Calculated properties

## hexagonal GeSb4Te7 (P-3m1)
r²SCAN+rVV10 results
average volume per atom: 31.7 Å³/atom

## tantalum mononitride (TaN) (P-62m, hexagonal), dilute O replacing N
r²SCAN results
ΔH_soln (at solute saturation): 1.21 eV
ΔV on adding the solute: 0.7 Å³ per solute atom

## SrCa8As6 (R-3, rhombohedral), La replacing Sr, in the growth environment that most promotes this defect
r²SCAN+rVV10 with HSE06 band edges results
remark: further charges may be stable
formation energy E_f of the defect with charge +1 for a Fermi level at the top of the valence band: -0.77 eV
formation energy E_f of the defect with charge -1 for a Fermi level at the top of the valence band: 3.09 eV
formation energy E_f of the defect with charge -2 for a Fermi level at the top of the valence band: 5.23 eV

## HfSiO4 (I41/amd), P on Si's site next to Y on Hf's site
r²SCAN results
remark: some electrons of P_Si–Y_Hf(-4) may be the host's own; P_Si–Y_Hf(-4) may not be converged
metastable (3-/4-) level relative to the valence band maximum: 5.35 eV

## monoclinic hafnium dioxide (P2_1/c, monoclinic), Ta replacing Hf adjacent to Ca replacing Hf
r²SCAN results
remark: the host may rearrange around Ca_Hf–Ta_Hf(+1)
metastable (1+/0) level relative to the valence band maximum: 0.26 eV

## BaVS3 (Cc), neutral Ba vacancy, Ba-rich
r²SCAN results
formation energy without structural relaxation: 6.61 eV
net moment change: -2 Bohr magnetons

## La3CuGeS7 (P6_3, hexagonal), neutral vacant Ge site, Ge-rich
r²SCAN results
net moment change: 0.0 Bohr magnetons

## CaZn2Ge2 (112) surface (I4/mmm, tetragonal), Ge-terminated, with CaZn2 beneath
r²SCAN results
E_surf: 0.64 J/m2

## Zn0.25Cd0.75TiO3 (R-3, rhombohedral), random alloy
HSE results
calculated band gap including spin-orbit coupling: 4.74 eV
calculated direct band gap: 4.87 eV
calculated bandgap bowing coefficient b: -0.03 eV

## hexagonal gallium sesquisulfide, S antisite on the Ga site, 6a (0.02, 0.36, 0.66)
r²SCAN with HSE06 band edges results
(2-/3-) level relative to the valence band maximum: 2.03 eV
(2-/3-) level's depth below the conduction band minimum: 0.89 eV

## Cu3SbSe3 (Pnma), interstitial Cu
HSE results
(1+/1-) level relative to the valence band maximum: 1.04 eV
(1+/1-) level's depth below the conduction band minimum: 0.28 eV

## Ba3S4I2 (C2/c, monoclinic), Te replacing I, in equilibrium with the competing phases the host would decompose into
r²SCAN+rVV10 with HSE06 band edges results
formation energy E_f of the defect with charge +1 for a Fermi level at the top of the valence band: 0.52 eV
formation energy E_f of the defect with charge 0 for a Fermi level at the top of the valence band: 1.32 eV
formation energy E_f of the defect with charge -1 for a Fermi level at the top of the valence band: 2.14 eV

## tricalcium tungstate (Ca3WO6) (R-3, rhombohedral), (21-34) face, Ca-terminated, with CaO3 beneath
r²SCAN results
position of filled surface states above the valence band edge: 1.15 eV
azimuthally averaged tensile surface stress: 0.1 N/m

## beta-K2SO4-type barium orthosilicate (101) surface, terminated by 2 O, with Ba beneath, from the bulk band edges
HSE results
E_vac − E_VBM: 5.86 eV

## Li5La5Si4N12 (101) surface (P-4b2, tetragonal), terminated by LaN2 (out of LiLaSiN2), with LiN beneath, from the bulk band edges
HSE results
E_vac − E_VBM: 4.09 eV

## MgPdO3 (10-14) surface (R3c, rhombohedral), terminated by a half layer of O, with O and Pd beneath
r²SCAN results
electron work function: 6.38 eV